[PET-MAD-S 1.6 (machine-learned potential)] ordered Ta0.25Nb0.75N in Imm2 (remark: without LO-TO splitting): highest phonon wavenumber at q = 0 (without LO–TO splitting) = 774 cm^-1